1. AlCa₂Pt₂ (Fdd2, #43): r2SCAN crystallographic density D_x 7.65 g/cm3, signed distance to the hull of all other phases (positive above) 29 meV per atom, cohesive energy per atom 4.88 eV atom⁻¹, N(E_F) 0.40 per eV per atom